At the r²SCAN+rVV10, harmonic level, Sn4As3 in R-3m, #166 (remark: the same as without the splitting, since it is a metal in r²SCAN+rVV10) shows a highest Γ-point phonon frequency including LO-TO splitting of 172 cm⁻¹. According to vdW-DF3-opt2, seligmannite (CuPbAsS3) has a calculated Eg of 0.74 eV. As measured, it has a band gap of 1.33 eV (295 K).